Calculated properties

- zircon-type scandium vanadate (I4_1/amd, No. 141), Ta_V, substitution level 1/6: r2SCAN+SOC (remark: doubtful: it includes the strain energy of another functional's geometry) energy of substitution -0.6 eV
- V8W (I4/mmm, No. 139), Nb_V (14-fold site), substitution level 1/24: DFT (r2SCAN) energy of substitution 0.2 eV
- KRhO2 (R-3m, No. 166), Co_Rh, substitution level 1/7: DFT (PBEsol) (remark: doubtful: two programs disagree under PBEsol) energy of substitution -0.3 eV
- Ca2Zn3In (Cm, No. 8), Ag_In, substitution level 1/4: DFT (r2SCAN) energy of substitution 0.6 eV